First-principles data

wurtzite AlN in P63mc, O on N's site next to interstitial N by HSE06 (remark: O_N–N_i(-2) has rearranged away from the named sites) → metastable (2-/-) thermodynamic transition level above the valence band edge 2.70 eV, metastable (2-/-) thermodynamic transition level below the conduction band edge 2.90 eV